First-principles data

## Ti$_{4}$CdAg (P4/mmm)
MACE-MPA-0 (machine-learned potential) results
remark: without LO-TO splitting
highest-frequency Γ mode without LO–TO splitting: 273 1/cm

## TeAsBr (P3m1)
rVV10 results
CBM effective mass: 0.27 m_0

## V$_{4}$Cr (I4/m)
r2SCAN meta-GGA results
remark: without LO-TO splitting
highest-frequency Γ mode without LO–TO splitting: 282 1/cm

## alpha-copper gallium oxide
RPA@r²SCAN results
relative energy vs. the P63/mmc polymorph: -4.32 meV atom⁻¹

## BaSr (P$\bar{6}$m2)
r2SCAN meta-GGA results
cell volume per atom: 61.2 Å^3/atom

## SnSTe (I212121), -3% uniaxial strain along [100], other dimensions held
DFT (PBEsol) results
remark: without LO-TO splitting
highest-frequency Γ mode without LO–TO splitting: 315 1/cm

## NbMo$_{2}$Pt (P4$_{2}$/mmc)
HSE06 hybrid DFT results
remark: doubtful: it includes the strain energy of another functional's geometry
ΔH$_{f}$: -0.19 eV per atom

## Zn2Cd2SSe2Te (Amm2)
DFT-LDA results
remark: doubtful: the gap is so narrow that the bands may be inverted
CBM effective mass: 0.06 m_0